When a free-standing (110) film of 8 cation layers cut from polar orthorhombic (Pca21) HfO2 (polar axis c, with 1 NH3 taken up on each face per 36 Å² cell) is calculated with r²SCAN+rVV10 (remark: not checked against measurements), the longitudinal surface stress along the 5.04 Å edge of the surface cell (negative if compressive) is -2.16 N/m, the transverse surface stress (90° to the 5.04 Å cell axis, tensile > 0) is 0.74 N/m and the shear surface stress along the 5.04 Å cell edge (absolute value) is 0.04 N/m.
When a slab model of the orthorhombic Pca21 Hf0.5Zr0.5O2 (001) surface (free-standing, 4 cation layers) (polar c axis, alternating Hf/Zr planes, (1×2) surface cell, 1 O²⁻ added to the positive face and as many removed from the negative face per 53 Å²) is calculated with r²SCAN+rVV10 (remark: not checked against measurements; it may have no barrier to the lower form; only metastable), the longitudinal surface stress along the 5.04 Å edge of the surface cell (negative if compressive) is -0.02 N/m, the transverse surface stress (90° to the 5.04 Å cell axis, tensile > 0) is 0.65 N/m and the shear surface stress along the 5.04 Å cell edge (absolute value) is 1.36 N/m.